Simulation summary

A defect pair of Zr at the Al position and S at the N position in wurtzite aluminium nitride (charge 0, spin 1, about C3v symmetry, nucleus: N with 4 Al at 1.92 to 1.96 Å and 1 Zr at 2.46 Å, 2.46 Å from the atom with the most spin) was studied in DD-PBE0 on HSE06 geometries, where its isotropic ¹⁴N hyperfine coupling a equals -1.29 MHz, its axial ¹⁴N hyperfine coupling b (A∥ = a + 2b) equals -0.69 MHz, its quadrupole coupling eQVzz/h of ¹⁴N equals 0.41 MHz and its net spin on the atom (in its Voronoi cell) equals 0.068 electrons.